{"compound": "monoclinic K2TeBr4I2", "space_group": "C2/m", "method": "HSE", "minimum distance from Te to its nearest neighbors [Å]": 2.708, "largest Te–ligand distance in the first coordination shell [Å]": 2.932}
{"compound": "rhombohedral Sc4Si3GeO14", "space_group": "R-3m", "method": "GGA-PBEsol", "atomic volume [Å³/atom]": 9.4}